DFT results

formula & space group & case & theory & distance from the Re atom to its nearest neighbour, As (charge +1) [Å] & displacement of the Re atom from the lattice site (charge +1) [Å] & distance from the Re atom to its nearest neighbour, As (charge 0) [Å] & displacement of the Re atom from the lattice site (charge 0) [Å] & distance from the Re atom to its nearest neighbour, As (charge -1) [Å] & displacement of the Re atom from the lattice site (charge -1) [Å] \\
\hline
ordered AlSb$_{0.75}$As$_{0.25}$ & #215 & Re atom occupying an Al lattice site, ordered alloy & DD-RSH-CAM & 2.48 & 0.22 & 2.43 & 0.05 & 2.54 & 0.16 \\
luzonite Ga3AlAs4 & P-43m & Re on Ga's site, an ordered alloy & DFT-HSE06 & 2.40 & 0.01 & 2.40 & 0.00 & 2.40 & 0.12 \\